Compound & Symmetry & Functional & Modulus of rigidity [GPa] & Elastic modulus (E) [GPa] \\
\hline
Ti4GeB4N & P63/mmc & r²SCAN & 166 & 397 \\
MoAlSi & P3$_{2}$12, No. 153 & r²SCAN & 132 & 321 \\
GaAl$_{4}$N$_{5}$ & P3m1, No. 156 & r²SCAN & 128 & 318 \\
AlSiSe3 & P-31m & r²SCAN+rVV10 & 21 & 53 \\